1. orthorhombic NiPdCoRu (space group Pmmm, orthorhombic), same cell size and shape as FeCoPdNi: PBE+D2 DOS within ~0.2 eV of EF 1.413 states/eV per atom, ⟨vF⟩ 2.654 10⁵ m/s, DOS spin polarization near EF -16.87 %, largest single-site spin moment (m_max) 1.771 Bohr magnetons
2. MgTiB4 (space group Pmmm), on the lattice of MgScB4: PBE DOS within ~0.2 eV of EF 0.323 states/eV per atom
3. rock-salt LaTe (space group Fm-3m): SCAN DOS within ~0.2 eV of EF 0.662 states/eV per atom, ⟨vF⟩ 6.819 10⁵ m/s
4. monoclinic RuZrBa2O6 (space group C2/m, monoclinic): revTPSS (remark: doubtful) DOS within ~0.2 eV of EF 0.113 states/eV per atom, DOS spin polarization near EF -67.97 %
5. cubic AlCo2Cr (space group Fm-3m, cubic), +1.5% isotropic strain within the (111) plane: PBE DOS within ~0.2 eV of EF 0.940 states/eV per atom, ⟨vF⟩ 1.312 10⁵ m/s, DOS spin polarization near EF 99.29 %, largest single-site spin moment (m_max) 1.476 Bohr magnetons
6. B2 MgSc (space group Pm-3m), +2% uniaxial strain along [110], other dimensions held: PBEsol DOS within ~0.2 eV of EF 1.250 states/eV per atom, ⟨vF⟩ 3.032 10⁵ m/s, energy difference ΔE with respect to the unstrained lattice 2.971 meV per atom, uniaxial stress (tension positive) 2.101 GPa
7. tetragonal AlAgCo (space group I4mm, tetragonal): PBE (remark: doubtful) DOS within ~0.2 eV of EF 0.490 states/eV per atom
8. cubic Pt2TiZn (space group Fm-3m, cubic): PBEsol DOS within ~0.2 eV of EF 0.680 states/eV per atom, ⟨vF⟩ 4.538 10⁵ m/s
9. tetragonal ReK2F4Cl2 (space group P4/mmm, tetragonal): vdW-DF-cx (remark: doubtful) DOS within ~0.2 eV of EF 0.381 states/eV per atom
10. rhombohedral In2NP (space group R-3m, rhombohedral): r2SCAN DOS within ~0.2 eV of EF 0.245 states/eV per atom, ⟨vF⟩ 7.091 10⁵ m/s
11. cubic In2O (space group Pn-3m, cubic): PBE DOS within ~0.2 eV of EF 0.551 states/eV per atom
12. rhombohedral InCuLi2As2 (space group R3m, rhombohedral), at 10 GPa: r2SCAN DOS within ~0.2 eV of EF 0.016 states/eV per atom